[LDA on r2SCAN+rVV10 geometries] isolated ZnO(0001) slab of 4 cation planes built from the P6_3mc wurtzite phase, 2×2 cell, with 1 × (O²⁻ added on the positive face and O²⁻ taken off on the negative face) per 36 Å² cell (remark: not checked against measurements; rough, as the bare film leaves this phase): energy change ΔE on adding charges to the faces of the bare film, per pair (negative if exothermic) = 2.357 eV
[r2SCAN+rVV10] freestanding (101)-oriented ZrO2 thin film 12 cation layers thick, cut from the ferroelectric orthorhombic Pca2_1 phase, polar c axis, OH⁻ groups added to the positive face and H⁺ ions to the negative face, 1 of each per 37 Å² surface cell (remark: not checked against measurements; rough, as the bare film leaves this phase): reaction energy relative to the bare film per pair of charges added to the surfaces, with uptake of H2O (negative if favorable) = -3.183 eV